First-principles data

When Ti on Hf's site next to Y on Hf's site in HfO2 (Pca21) is calculated with PBE0 (remark: the host may rearrange around Ti_Hf–Y_Hf(+1)), the binding energy (positive if they attract) (Ti_Hf(+1) + Y_Hf(0) → Ti_Hf–Y_Hf(+1)) is 0.39 eV.